Simulation summary

Task: estimate the DFT (PBEsol) result for orthorhombic Ca2CuBi (space group Immm, No. 71).
Answer: highest zone-centre vibration of the computed cell 192.1 cm⁻¹

Q: What does r2SCAN meta-GGA give for triclinic GaScAl3N5 (space group P1, No. 1)?
A: The highest zone-centre vibration of the computed cell is 708.0 cm⁻¹ and the energy of mixing from GaAl4N5 and GaSc4N5 in the I-4 structure is 36.10 meV/atom.